Simulation summary

r2SCAN+U shifted to the HSE06 gap predicts that cubic Ra₂MnUO₆ (space group Fm3̄m) has a refractive index at long wavelengths of 2.12, an electronic permittivity of 4.49, a refractive index at 589 nm of 2.19, an onset of direct absorption at 1 per μm of 3.37 eV, a calculated onset above band gap of 0.86 eV and an onset of direct absorption at 10 per μm of 4.11 eV.
r2SCAN+rVV10 shifted to the HSE06 gap predicts that monoclinic K₂NaInBr₆ (space group P2₁/c) has a refractive index at long wavelengths of 1.80, an electronic permittivity of 3.24, a refractive index at 589 nm of 1.85, a birefringence at long wavelengths of 0.002, a birefringence at 589 nm of 0.003 and a Abbe number of 24.